PET-OMat-S (machine-learned potential) predicts that TiMnCo2 (P4/mmm) (remark: doubtful: the cell and its end members may not have kept one structure) has a mixing energy relative to TiCo and MnCo in the Pm$\bar{3}$m structure of -72.29 meV/atom.